DFT results

Compound	Space group	Case	Functional	Result
SnNiLa3	P6_3/mmc	Pb_{Sn} defect, substituted fraction x = 1/6	DFT (PBEsol)	energy of substitution 0.3 eV
Al5Rh4Ti	P4/mmm	-	PET-OMAD-S (machine-learned potential)	formation energy per atom -0.9 eV per atom